formula, symmetry, lab value, theory, result
KV8O14, Pmc21, -, r²SCAN, mass per unit volume 4.66 g/cm^3; energy relative to the most stable decomposition products 160 meV per atom; crystal binding energy relative to isolated atoms 5.87 eV per atom; DOS at EF 0.12 per eV per atom
Gd4Co3Ga16, P4/mmm, -, r²SCAN, mass per unit volume 8.02 g/cm^3; energy relative to the most stable decomposition products -12 meV per atom; crystal binding energy relative to isolated atoms 3.79 eV per atom; DOS at EF 0.18 per eV per atom
CoSn, P6/mmm, -, r2SCAN+rVV10, mass per unit volume 8.96 g/cm^3; energy relative to the most stable decomposition products 29 meV per atom; crystal binding energy relative to isolated atoms 4.20 eV per atom; DOS at EF 0.33 per eV per atom
half-Heusler NbCoSb, F-43m, "density 8.853 g/cm³ (half-Heusler, polycrystal, from lattice constant, hot pressed at 1000 C, X-ray density)", r2SCAN+rVV10, mass per unit volume 8.72 g/cm^3; energy relative to the most stable decomposition products 153 meV per atom; crystal binding energy relative to isolated atoms 5.06 eV per atom; DOS at EF 1.14 per eV per atom
Ag₈In₈Te₁₅S, C2, -, HSEsol, mass per unit volume 6.01 g/cm^3; energy relative to the most stable decomposition products 6 meV per atom
Ti5O2, C2/c, -, r²SCAN, mass per unit volume 4.98 g/cm^3; energy relative to the most stable decomposition products 15 meV per atom; crystal binding energy relative to isolated atoms 5.87 eV per atom; DOS at EF 0.39 per eV per atom
Ca₂CdTe₃, Pnma, -, r²SCAN, mass per unit volume 4.87 g/cm^3; energy relative to the most stable decomposition products 160 meV per atom; crystal binding energy relative to isolated atoms 3.32 eV per atom
MgNiSi2O6, C2/c, -, r²SCAN, mass per unit volume 3.91 g/cm^3; energy relative to the most stable decomposition products 17 meV per atom; crystal binding energy relative to isolated atoms 5.92 eV per atom